CH3CCCCH3(a) → CH3CCCCH2(a) + H(a) on the Mo(110) facet by rev-vdW-DF2 (remark: not checked against measurements) → reaction energy (each species adsorbed separately) -0.10 eV